Computed values

PBEsol on r2SCAN geometries run on Ga_Ru substitutional defect in amorphous Ru80P20, mean of the per-site values (remark: not checked against measurements; a learned potential made the glass; some hops end in hardly any well; sites were chosen for an easy hop of the host's atom) finished: vacancy exchange barrier with a neighboring Ru vacancy = 0.34 eV
r2SCAN run on wurtzite beryllium oxide (P63mc, #186), (B_Be + B_Be) complex, in the q = -2 charge state (remark: leaves out electrons in basins with no nucleus) finished: q_Bader(Be) for one atom 3.5 Å from the defect center = 1.72 e, q_Bader(Be) for one atom 3.6 Å from the defect center = 1.71 e, q_Bader(O) for one atom 4.3 Å from the defect center = -1.69 e